DFT results

DFT (PBEsol) gives substitutional Bi on the Ge site in ordered Si0.5Ge0.5 (#166) (1 of 14 replaced) a theoretical gap between filled and empty levels of 0.000 eV.

PBE+D3 predicts that substitutional Si on the B site (site 4 of 6) in B3N2P (#8) (1 of 18 replaced) has a theoretical gap between filled and empty levels of 0.000 eV.

DFT (PBEsol) gives a neutral missing P atom in trisilver phosphate (Ag3PO4) (#218) (32 atoms per supercell) a theoretical gap between filled and empty levels of 0.000 eV.

DFT (PBEsol) gives substitutional S on the Se site in beta-disilver selenide (1 of 8 replaced) a theoretical gap between filled and empty levels of 0.000 eV.

DFT (PBEsol) gives substitutional P on the As site (site 2 of 6) in GaIn2As3 (#156) (1 of 18 replaced) a theoretical gap between filled and empty levels of 0.000 eV.

DFT (LDA) predicts that WMoSTe3 (P3m1) has a theoretical gap between filled and empty levels of 0.180 eV.

PBE+D3(BJ) predicts that Br substituting for Se (next to 2 Hf and 1 Pt) in HfPtS2Se2 (Pm) (1 in 8) has a theoretical gap between filled and empty levels of 0.000 eV.

B3LYP gives Pb substituting for Bi (site 3 of 4) in Bi4I3Br (Cm) (1 in 12) a theoretical gap between filled and empty levels of 0.856 eV, a net spin moment of the cell of 1 μB and a largest spin moment on one atom of 0.274 μB.

r²SCAN+D4 predicts that substitutional Te on the Se site (6-fold site) in laitakarite (Bi4Se3) (#166) (+0.8% biaxial strain in the (0001) plane, 1/12 doping) has a theoretical gap between filled and empty levels of 0.113 eV.

PBE0@PBE gives substitutional N on the O site (site 1 of 2) in potassium metatantalate (KTaO3) (#123) (-1% biaxial strain in the (001) plane, 1/18 doping) a theoretical gap between filled and empty levels of 2.455 eV, a net spin moment of the cell of 1 μB and a largest spin moment on one atom of 0.241 μB.

revPBE gives neutral antisite Sb on the Al sublattice (site 2 of 3) in Al3Ga3As5Sb (#1) (24 atoms per supercell) a theoretical gap between filled and empty levels of 0.022 eV.

PBE+D3 gives substitutional Si on the As site in Na3AsSe3 (#198) (1 of 4 replaced) a theoretical gap between filled and empty levels of 0.674 eV.

DFT (PBE) predicts that Te substituting for I in AgO4I (I-42m) (under -1% of biaxial strain in the (001) plane (on the ordered crystal's own axes), 12.5% Te) has a theoretical gap between filled and empty levels of 0.000 eV.

DFT (PBE) predicts that a neutral missing Si atom (site 5 of 9) in Ge5Si9 (#160) (42 atoms per supercell) has a theoretical gap between filled and empty levels of 0.000 eV.

revTPSS gives neutral antisite As on the Sb sublattice (site 2 of 2) in ordered GaAs0.25Sb0.75 (#38) (32 atoms per supercell) a theoretical gap between filled and empty levels of 0.000 eV.

hybrid DFT (HSE06) predicts that a neutral Bi vacancy (3-fold site) in LaBi2FeO6 (R3) (30-atom cell) has a theoretical gap between filled and empty levels of 0.412 eV, a net spin moment of the cell of 6 μB and a largest spin moment on one atom of 2.757 μB.

WC predicts that a neutral Si vacancy (site 4 of 5) in GeSi5 (P3m1) (24-atom cell) has a theoretical gap between filled and empty levels of 0.000 eV.

PBE+D3(BJ) predicts that substitutional P on the Se site (next to 3 Ga) in ordered In0.25Ga0.75Te0.5Se0.5 (#156) (1 of 8 replaced) has a theoretical gap between filled and empty levels of 0.000 eV.

DFT (r2SCAN) gives Cu substituting for Ti (site 1 of 2) in HfZrTi2S8 (Pm) (1 in 4) a theoretical gap between filled and empty levels of 0.000 eV.

HSEsol gives potassium chloropalladite (K2PdCl4) (#123) ((001) biaxial strain, ε∥ = +0.75%) a theoretical gap between filled and empty levels of 3.179 eV.

DFT (PBE) gives substitutional Nb on the Ta site in a sheet of tantalum disulphide (TaS2) (+4% in-plane biaxial strain, 1 in 12 substituted) a theoretical gap between filled and empty levels of 0.000 eV.

PBEsol+D3(BJ) gives a neutral native Ge interstitial in trigermanium tetranitride (Ge3N4) (#220) (28 atoms per supercell) a theoretical gap between filled and empty levels of 0.000 eV.

DFT (r2SCAN) predicts that a neutral missing Zr atom in ordered Hf0.5Zr0.5Se2 (#164) (36 atoms per supercell) (remark: doubtful: the moment doesn't fit the electron count, so bands are partly filled on this k-mesh) has a theoretical gap between filled and empty levels of 0.000 eV.

DFT (r2SCAN) predicts that half-Heusler BiPtGd has a theoretical gap between filled and empty levels of 0.000 eV.

GFN1-xTB (tight binding) gives a neutral Cu interstitial in Ge2Si (I-4m2) (30-atom cell) a theoretical gap between filled and empty levels of 0.000 eV.

mBJ gives a neutral missing O atom in rhombohedral AlBiO3 (40 atoms per supercell) a theoretical gap between filled and empty levels of 1.649 eV.

DFT (LDA) predicts that a neutral missing C atom (site 1 of 8) in TiSiC2 (#156) (48 atoms per supercell) (remark: doubtful: the moment doesn't fit the electron count, so bands are partly filled on this k-mesh) has a theoretical gap between filled and empty levels of 0.000 eV.

hybrid DFT (HSE06) gives Al3Ga3PSb5 (#156) a theoretical gap between filled and empty levels of 0.085 eV.

PBE+D3 predicts that Hg substituting for In in InGaSeTe (P-6m2) (1 in 8) has a theoretical gap between filled and empty levels of 0.000 eV.

DFT (LDA) gives SnMoS4 (#187) a theoretical gap between filled and empty levels of 0.000 eV.

WC predicts that substitutional Rh on the Ru site (next to 3 Ge, 6 Ru and 4 Si) in ordered RuGe0.5Si0.5 (#4) (1 of 16 replaced) has a theoretical gap between filled and empty levels of 0.000 eV.

PBE+D3(BJ) predicts that a neutral missing Te atom (next to 3 Tl) in GaTlGe2Te2 (#160) (24 atoms per supercell) has a theoretical gap between filled and empty levels of 0.000 eV.